| compound | symmetry | theory | result | experiment |
|---|---|---|---|---|
| KBeP | #194 | HSE06 | calculated smallest direct gap 1.96 eV; D_calc 2.11 g/cm³; decomposition energy (negative if stable) 30 meV/atom | - |
| BaMg₂Sb₂ | #164 | HSE06 | calculated smallest direct gap 2.15 eV | - |
| TlSbS2 | P2/c | r²SCAN+rVV10 | calculated smallest direct gap 0.89 eV | TlSbS2 (P-1): smallest direct gap = 1.69 eV (300 K, reflectivity) |
| MgSnP₂ | #115 | HSE06 | calculated smallest direct gap 1.38 eV | - |